LaYAgCu [F-43m], (110) surface, 5.1 Å film | PBEsol | workfunction: 2.93 eV
(110)-oriented Sc4TiIr5 surface [#123], d_slab = 8.7 Å | r²SCAN | workfunction: 4.24 eV
NbRhAu [I4mm], (110) surface, 9.5 Å film | HISS | workfunction: 4.95 eV
SrCaAg2 [P4/mmm], (110) surface, 5.3 Å film | HLE17 | workfunction: 2.57 eV